{"formula": "bare Pt(111)", "case": "ordered monolayer of the alcohol C8H18O (R-OH → RO* + ½ H2, R = octyl), 5 molecules per nm², 1 per cell", "xc": "r2SCAN+rVV10 on rev-vdW-DF2 geometries", "remark": "this kind of calculation missed its lab check; such changes were mostly too negative", "coating-induced work function change [eV]": -1.22}
{"formula": "bare TiN(100)", "case": "ordered monolayer of the sulfonic acid C6H6O3S (R-SO3H → RSO3* + ½ H2, R = phenyl), 4.48 molecules per nm², 2 per cell", "xc": "r2SCAN+rVV10 on rev-vdW-DF2 geometries", "remark": "this kind of calculation missed its lab check; such changes were mostly too negative", "coating-induced work function change [eV]": 0.49}
{"formula": "clean MgO(100) surface", "case": "ordered monolayer of the alcohol C12H26O (R-OH → RO* + H*, R = dodecyl, H* on a surface anion), packing density 4.55 molecules/nm², 2 per supercell", "xc": "optB88-vdW on rev-vdW-DF2 geometries", "remark": "this kind of calculation missed its lab check; such changes were mostly too negative; protons moved, so the layer isn't quite the equation's product", "work function shift relative to the uncoated surface, from the vacuum potential step in the absence of band bending [eV]": 0.03}
{"formula": "bare WC(0001), ending in W", "case": "ordered monolayer of the phosphonic acid C8H19O3P (R-PO(OH)2 → RPO3H* + ½ H2, R = octyl), packing density 3.42 molecules/nm², 1 per supercell", "xc": "rev-vdW-DF2", "remark": "this kind of calculation missed its lab check; such changes were mostly too negative", "coating-induced work function change [eV]": -2.53}
{"formula": "bare RuAl(110)", "case": "ordered monolayer of the amine C10H6F17N (R-NH2 → RNH2*, R = 1H,1H,2H,2H-perfluorodecyl), 2.28 molecules per nm², 2 per cell", "xc": "rev-vdW-DF2", "remark": "this kind of calculation missed its lab check; r2SCAN+rVV10's magnetism here may be an artefact; such changes were mostly too negative", "coating-induced work function change [eV]": -0.96}
{"formula": "unmodified aluminum (111)", "case": "ordered monolayer of the carboxylic acid C13H26O2 (R-COOH → RCOO* + ½ H2, R = dodecyl), packing density 4.15 molecules/nm², 2 per supercell", "xc": "optB88-vdW on rev-vdW-DF2 geometries", "remark": "this kind of calculation missed its lab check; such changes were mostly too negative; noisy by about 0.05 eV; a thicker slab binds a little more weakly", "coating-induced work function change [eV]": -1.53}
{"formula": "unmodified iridium (111)", "case": "ordered monolayer of the sulfonic acid C12H26O3S (R-SO3H → RSO3* + ½ H2, R = dodecyl), packing density 3.93 molecules/nm², 1 per supercell", "xc": "optB88-vdW on rev-vdW-DF2 geometries", "remark": "this kind of calculation missed its lab check; such changes were mostly too negative; noisy by about 0.05 eV", "coating-induced work function change [eV]": -0.38}
{"formula": "bare rutile TiO2(110)", "case": "ordered monolayer of the carboxylic acid C7H6O2 (R-COOH → RCOO* + H*, R = phenyl, H* on a surface anion), 5.23 molecules per nm², 2 per cell", "xc": "BEEF-vdW on rev-vdW-DF2 geometries", "remark": "this kind of calculation missed its lab check; sensitive to the slab's thickness; such changes were mostly too negative; not every molecule is bonded to the surface; protons moved, so the layer isn't quite the equation's product", "work function shift relative to the uncoated surface, from the vacuum potential step in the absence of band bending [eV]": -2.39}
{"formula": "unmodified silver (111)", "case": "ordered monolayer of the alcohol C4H10O (R-OH → RO* + ½ H2, R = butyl), packing density 3.97 molecules/nm², 2 per supercell", "xc": "optB88-vdW on rev-vdW-DF2 geometries", "remark": "this kind of calculation missed its lab check; such changes were mostly too negative; noisy by about 0.05 eV", "coating-induced work function change [eV]": -0.71}
{"formula": "bare Co(0001)", "case": "ordered monolayer of the sulfonic acid C6H6O3S (R-SO3H → RSO3* + ½ H2, R = phenyl), 3.81 molecules per nm², 2 per cell", "xc": "BEEF-vdW on rev-vdW-DF2 geometries", "remark": "this kind of calculation missed its lab check; such changes were mostly too negative", "coating-induced work function change [eV]": -2.41}
{"formula": "bare Au(111)", "case": "ordered monolayer of the sulfonic acid C8H18O3S (R-SO3H → RSO3* + ½ H2, R = octyl), 4.58 molecules per nm², 1 per cell", "xc": "optB88-vdW on rev-vdW-DF2 geometries", "remark": "this kind of calculation missed its lab check; such changes were mostly too negative; noisy by about 0.05 eV; without the herringbone reconstruction", "coating-induced work function change [eV]": -1.46}
{"formula": "unmodified tantalum (110)", "case": "ordered monolayer of the phosphonic acid C18H39O3P (R-PO(OH)2 → RPO3* + H2, R = octadecyl), packing density 5.21 molecules/nm², 2 per supercell", "xc": "optB88-vdW on rev-vdW-DF2 geometries", "remark": "this kind of calculation missed its lab check; such changes were mostly too negative; noisy by about 0.05 eV", "coating-induced work function change [eV]": -2.87}
{"formula": "unmodified nickel (111)", "case": "ordered monolayer of the phosphonic acid C12H27O3P (R-PO(OH)2 → RPO3* + H2, R = dodecyl), packing density 3.21 molecules/nm², 1 per supercell", "xc": "rev-vdW-DF2", "remark": "this kind of calculation missed its lab check; such changes were mostly too negative", "coating-induced work function change [eV]": -0.93}
{"formula": "bare Ti(0001)", "case": "ordered monolayer of the thiol C4H10S (R-SH → RS* + ½ H2, R = butyl), 3.85 molecules per nm², 2 per cell", "xc": "optB88-vdW on rev-vdW-DF2 geometries", "remark": "this kind of calculation missed its lab check; r2SCAN+rVV10's magnetism here may be an artefact; such changes were mostly too negative; noisy by about 0.05 eV; without spin, though the layer may be magnetic", "coating-induced work function change [eV]": -1.63}
{"formula": "bare Rh(111)", "case": "ordered monolayer of the phosphonic acid C8H19O3P (R-PO(OH)2 → RPO3* + H2, R = octyl), 3.22 molecules per nm², 1 per cell", "xc": "optB88-vdW on rev-vdW-DF2 geometries", "remark": "this kind of calculation missed its lab check; such changes were mostly too negative; noisy by about 0.05 eV", "coating-induced work function change [eV]": -0.79}
{"formula": "Si(111), with one OH on each top Si atom", "case": "ordered monolayer of the silanetriol C12H28O3Si (O-H* + R-Si(OH)3 → O-Si(OH)2R* + H2O, R = dodecyl), packing density 3.13 molecules/nm², 2 per supercell", "xc": "BEEF-vdW on rev-vdW-DF2 geometries", "remark": "this kind of calculation missed its lab check; such changes were mostly too negative; the silanes aren't cross-linked", "work function shift relative to the uncoated surface, from the vacuum potential step in the absence of band bending [eV]": 0.37}
{"formula": "clean rutile SnO2(110)", "case": "ordered monolayer of the carboxylic acid C5H10O2 (R-COOH → RCOO* + H*, R = butyl, H* on a surface anion), packing density 3.11 molecules/nm², 2 per supercell", "xc": "r2SCAN+rVV10 on rev-vdW-DF2 geometries", "remark": "this kind of calculation missed its lab check; sensitive to the slab's thickness; such changes were mostly too negative", "work function shift relative to the uncoated surface, from the vacuum potential step in the absence of band bending [eV]": -1.82}
{"formula": "clean wz-ZnO(10-10) surface", "case": "ordered monolayer of the alcohol C4H10O (R-OH → RO* + H*, R = butyl, H* on a surface anion), packing density 3.98 molecules/nm², 2 per supercell", "xc": "r2SCAN+rVV10 on rev-vdW-DF2 geometries", "remark": "this kind of calculation missed its lab check; such changes were mostly too negative; protons moved, so the layer isn't quite the equation's product", "work function shift relative to the uncoated surface, from the vacuum potential step in the absence of band bending [eV]": -0.94}
{"formula": "hydroxylated α-Al2O3(0001) (15.3 bridging OH/nm²)", "case": "ordered monolayer of the aminosilane C16H34F3NSi (O-H* + R-SiMe2(NMe2) → O-SiMe2R* + HNMe2, R = 12,12,12-trifluorododecyl), packing density 2.56 molecules/nm², 2 per supercell", "xc": "BEEF-vdW on rev-vdW-DF2 geometries", "remark": "this kind of calculation missed its lab check; such changes were mostly too negative", "work function shift relative to the uncoated surface, from the vacuum potential step in the absence of band bending [eV]": 1.78}
{"formula": "clean GaN(10-10) surface", "case": "ordered monolayer of the sulfonic acid C10H5F17O3S (R-SO3H → RSO3* + H*, R = 1H,1H,2H,2H-perfluorodecyl, H* on a surface anion), packing density 2.43 molecules/nm², 2 per supercell", "xc": "rev-vdW-DF2", "remark": "this kind of calculation missed its lab check; such changes were mostly too negative", "work function shift relative to the uncoated surface, from the vacuum potential step in the absence of band bending [eV]": -0.09}
{"formula": "bare tetragonal SrTiO3(001), SrO-ended", "case": "ordered monolayer of the sulfonic acid C6H6O3S (R-SO3H → RSO3* + H*, R = phenyl, H* on a surface anion), packing density 4.95 molecules/nm², 3 per supercell", "xc": "BEEF-vdW on rev-vdW-DF2 geometries", "remark": "this kind of calculation missed its lab check; such changes were mostly too negative; includes a rearrangement of the surface", "work function shift relative to the uncoated surface, from the vacuum potential step in the absence of band bending [eV]": 1.41}
{"formula": "bare TiC(100)", "case": "ordered monolayer of the thiol C8H18S (R-SH → RS* + ½ H2, R = octyl), 5.36 molecules per nm², 1 per cell", "xc": "optB88-vdW on rev-vdW-DF2 geometries", "remark": "this kind of calculation missed its lab check; such changes were mostly too negative; noisy by about 0.05 eV", "coating-induced work function change [eV]": -2.11}
{"formula": "clean AlN(10-10) surface", "case": "ordered monolayer of the thiol C2H6S (R-SH → RS* + H*, R = ethyl, H* on a surface anion), packing density 3.24 molecules/nm², 1 per supercell", "xc": "r2SCAN+rVV10 on rev-vdW-DF2 geometries", "remark": "this kind of calculation missed its lab check; such changes were mostly too negative", "work function shift relative to the uncoated surface, from the vacuum potential step in the absence of band bending [eV]": -0.86}
{"formula": "bare NiAl(110)", "case": "ordered monolayer of the phosphonic acid C6H7O3P (R-PO(OH)2 → RPO3* + H2, R = phenyl), 3.46 molecules per nm², 2 per cell", "xc": "r2SCAN+rVV10 on rev-vdW-DF2 geometries", "remark": "this kind of calculation missed its lab check; such changes were mostly too negative; the molecules pull a cation off the surface, and may etch it", "coating-induced work function change [eV]": -1.96}